Simulation summary

Calculations on the reaction O-SiH(NMe2)2* → O-SiH2(NMe2)* + MeN=CH2 (β-hydride elimination; following O-H* + SiH(NMe2)3 → O-SiH(NMe2)2* + HNMe2; the grafted Si is bonded to one O of the surface) on α-cristobalite SiO2(101) with 4.9 single silanols per nm² (1.63 nm² cell) with ωB97M-V//r2SCAN+rVV10 (remark: not checked against measurements; a lower path may exist) yield an activation barrier of 3.26 eV and a reverse barrier (from the adsorbed products) of 1.63 eV.
With r2SCAN on r2SCAN+rVV10 geometries, we obtain for a Si atom (in Cl2Si; bonded to 2 Cl, and to Co and Si of the surface) of reacted SiHCl3 (split into Cl2Si (on Co and Si), H (on Si) and Cl (on Co and Si)) on bare CoSi2(111), ending in a Si-Co-Si trilayer (coverage 0.91 per nm²) (remark: other products may be lower) a Bader charge of Si (ground state) of 1.86 e, a Bader charge of Si (with the core hole, counting its charge) of 1.02 e and an adsorbate's gain of Bader electrons with the core hole (which overstates the charge transfer) of 1.37.
With dielectric-dependent range-separated hybrid r2SCAN, we obtain for the intralayer interstitial Ni_i in unsupported monolayer InSe (remark: such values missed their lab check) a transition level above valence band (+1/0) of 1.64 eV, a transition level below conduction band (+1/0) of 1.53 eV and a transition level relative to the vacuum level (+1/0) of -5.30 eV.
Calculations on the gas-phase reaction Ru(dmpd)2 → Ru(dmpd) + dmpd (dmpd: 2,4-dimethylpentadienyl) with ωB97M-V//PBE0-D3(BJ) (remark: not checked against measurements; unsure, as CCSD(T) disagrees) yield a reaction enthalpy at 298 K of 453.6 kJ/mol.
Calculations on cation-codoped polar orthorhombic ZrO2 containing La (3.12% of cation sites) and Ta (3.12% of cation sites) (fully relaxed Zr30LaTaO64 supercell, one special quasi-random structure) with r2SCAN+rVV10 (remark: not checked against measurements) yield a lattice constant a of 5.283 Å, a lattice constant b of 5.078 Å and a lattice constant c of 5.099 Å.
With DFT (LDA), we obtain for Lu-doped layered hexagonal AlN (16.7% of cation sites, layers held flat) (epitaxial constraint: wurtzite-phase (0001), biaxial strain -1%, single quasirandom configuration, Al40Lu8N48) (remark: the same calculation in HSE06 missed its lab check) a computed band gap (counting any defect levels) of 2.05 eV.
Calculations on the surface reaction MoO2(NH3)(ads) → MoO(NH2)(OH)(ads) on Mo/N-terminated β-Mo2N(001) with rev-vdW-DF2 (remark: this method puts whole depositions too far uphill) yield a reaction energy (each species adsorbed separately) of 0.25 eV.
Calculations on a single W adatom on W(110) with Mn in a quarter of its top layer with r2SCAN+rVV10 (remark: this method missed its lab check on metal adatoms; the added element's arrangement is assumed) yield an adsorption energy from the free atom (negative if bound) of -6.707 eV.
With r2SCAN on r2SCAN+rVV10 geometries, we obtain for a Cl atom (in Cl5Si2; bonded to Si; Cl-Si 2.17 Å) of reacted Si2Cl6 (split into Cl5Si2 (on Hf and O) and Cl (on Hf)) on hydroxylated monoclinic HfO2(-111), with 2.3 terminal OH and 2.3 bridging OH per nm² (coverage 0.76 per nm²) (remark: other products may be lower) a Bader charge of Cl (ground state) of -0.74 e, a Bader charge of Cl (with the core hole, counting its charge) of 0.01 e and an adsorbate's gain of Bader electrons with the core hole (which overstates the charge transfer) of 0.18.
With r2SCAN-D4//ωB97X-D3(BJ), we obtain for the gas-phase DEA channel IrCl(CO)2 + e⁻ → IrCl(CO)⁻ + CO (remark: not checked against measurements) a thermochemical threshold energy at 0 K of -0.34 eV.
With r2SCAN+rVV10, we obtain for cation-codoped polar orthorhombic ZrO2 containing La (6.25% of cation sites) and Nb (6.25% of cation sites) ((001) film, in-plane biaxial strain 0%, a single quasi-random Zr28La2Nb2O64 configuration) a volume per cation site of 34.52 Å³, a mean polar displacement of the anions from their fluorite sites of 0.277 Å and a mean in-plane stress (positive if tensile) of 0.0 GPa.
With DD-RSH-CAM, we obtain for a Cr interstitial defect in α-aluminium trifluoride (R-3c) (remark: a lower state may be missing; a further charge may be stable; this method missed its lab check) a lowest stable charge of -3 e.
Calculations on polar orthorhombic (Pca21) ZrO2 with Nb on 6.25% of the cation sites and N on 3.12% of the anion sites (stress-free, one quasi-random Zr30Nb2O62N2 cell) with r2SCAN+rVV10 (remark: not checked against measurements) yield a computed band gap (counting any defect levels) of 3.52 eV.
With r2SCAN+rVV10, we obtain for S substituting for Al at the coincidence interface of NiAl(110) with two sheets of graphene (most stable site, one solute atom per 1.04 nm², matched at 9:20 surface cells, rotated by 30°, graphene strained by 0.8% and -1.2%) (remark: an idealized interface, with no sites tried inside the graphene) a shortest S-Ni distance from the solute of 2.20 Å, a shortest S-Al distance from the solute of 2.30 Å, a Bader charge of the S solute of -1.00 e and a Voronoi volume of the S solute of 17.7 Å³.
With DFT-PBEsol, we obtain for B at the Σ11 (113) symmetric tilt grain boundary about [1-10] in bcc Mo (one impurity atom per 0.99 nm²) (remark: the same calculation in r2SCAN missed its lab check) a segregation energy from an interstitial site in bulk Mo (negative if bound) (most stable site) of -3.74 eV.
Calculations on SrAu2Ge2 (I4/mmm) (crystal structure from r2SCAN) with DFT-PBEsol yield a mean Fermi velocity of 9.23 ×10⁵ m/s.